DFT results

Formula; Symmetry; Case; Functional; Remark; Result
Be2Cd2Se3S; Cm; -; r2SCAN+D3(BJ); -; ΔHf -0.82 eV per atom
TiNi3Zn2; P4/mmm; -; r2SCAN meta-GGA; -; "unit-cell edge length a 2.771 Å; c-axis length 9.473 Å; ρ_calc 8.101 g/cm^3; avg. NN distance rNN 2.501 Å"
CsKO₂Pd; C2/m; -; DFT (PBEsol); -; B0 52 GPa
AuIn₂Pd; P-3m1; +3% biaxial strain parallel to (0001); r2SCAN-L; -; "density of states within about 0.2 eV of the Fermi energy 0.427 states/eV per atom; ⟨vF⟩ 9.164 10⁵ m/s; energy relative to the unstrained structure 15.56 meV atom⁻¹; mean biaxial stress (tension positive) 3.528 GPa"
CuHf2As3; P-4m2; -; OFR2; -; atomic volume 17.6 Å³/atom
LaMn₂P₄Ru₂Y; C222; -; MACE-MPA-0 (machine-learned potential); -; ΔHf -0.97 eV per atom
S₂Se₄Sn₂Zr; P-3m1; -; HSE06 hybrid DFT; -; computed smallest valence-to-conduction band gap at the same k-point 1.582 eV
AuGaZr; F-43m; +0.75% axial strain in the [001] direction; SevenNet-l3i5 (machine-learned potential); -; atomic volume 21.3 Å³/atom
Be₄KLi₂NaP₃Sb; Cm; -; DFT (PBEsol); -; ΔHf -0.39 eV per atom
GeO₄Ti; Cc; ε_biax = +2% in the (100) plane, all other strains zero; DFT (PBEsol); without LO-TO splitting; highest optical phonon frequency at Γ 1003 cm^-1
LiCu2N2; I4/mmm; -; DFT (PBEsol); -; atomic volume 9.3 Å³/atom
Cd₃CoNi₂Pt₆; C2/m; -; DFT-LDA; doubtful: it includes the strain energy of another functional's geometry; ΔHf -0.07 eV per atom